DFT results

Compound  Space group  System  Functional  Remark  Result
(100)-oriented tetragonal SnHg3Se4 surface  I-42m, no. 121  15.7 Å film  DFT-PBEsol  -  CBM depth below vacuum 4.40 eV
cubic Pt2Al  Fm-3m, no. 225  Pd replacing Pt, 1 in 16  DFT-HSE06  -  substitution energy E_sub 0.13 eV
Ca2Mg2Cu  -  (11-20)-cut slab, about 8 Å thick (on the ordered crystal's own axes)  DFT-HSE06  -  E_vac − EF 3.29 eV
Heusler NbRu2Al  -  Zn replacing Ru, 1 in 16  DFT-r2SCAN  -  average DOS within approximately ±0.4 eV of the Fermi level 0.157 states/eV per atom
(001)-oriented ullmannite-type IrBiTe surface  -  13.0 Å film  DFT-PBEsol  -  E_surf 1.00 J/m2
orthorhombic MnFe4  Fmmm, no. 69  -  SevenNet-0 (machine-learned potential)  -  atomic volume 11.3 Å³/atom
monoclinic SiO2  C2/c, no. 15  Re replacing Si (site 1 of 2), 1 in 18  DFT-r2SCAN  -  total spin magnetic moment of the cell 1 μB; maximum site-projected spin moment 0.520 μB
ZrTaAg  P4/nmm  (100) surface, 5.1 Å film  DFT-r2SCAN  -  E_surf 1.94 J/m2
(100)-oriented monoclinic Pb3SSeTe surface  C2/m, no. 12  13.0 Å film  HISS  -  CBM depth below vacuum 3.59 eV
orthorhombic KSrNb2O6F  Immm, no. 71  Hf replacing Nb, 1 in 8  HISS  -  computed maximum bandgap in the neighbourhood of the Fermi energy 3.031 eV; computed ε(lowest unoccupied) − ε(highest occupied) 1.006 eV; maximum site-projected spin moment 0.796 μB
(111)-oriented L12 YPd3 surface  Pm-3m, no. 221  9.4 Å film  PET-OMAD-S (machine-learned potential)  -  E_surf 1.41 J/m2
(110)-oriented cubic LiTaIrAl surface  F-43m, no. 216  6.5 Å film  vdW-DF-C09  -  E_vac − EF 3.55 eV
orthorhombic InGa2N2As  Imm2, no. 44  neutral Ga vacancy defect (next to 4 N), 30-atom cell, from the pure elements  DFT (LDA)  doubtful: it includes the strain energy of another functional's geometry  defect formation energy 2.27 eV
Ti5Se4  I4/m  Fe substituting for Ti (12-fold site), 1 in 15  DFT-HSE06  -  maximum site-projected spin moment 3.112 μB
triclinic NaMoO2  P-1, no. 2  -  WC  -  average DOS within approximately ±0.4 eV of the Fermi level 0.016 states/eV per atom
D03-ordered Fe3Al  -  Cu replacing Al, 1 in 8  DFT-PBEsol  -  average DOS within approximately ±0.4 eV of the Fermi level 1.091 states/eV per atom; spin polarization P close to the Fermi level -18.56 %; total spin magnetic moment of the cell 47.06 μB; maximum site-projected spin moment 2.322 μB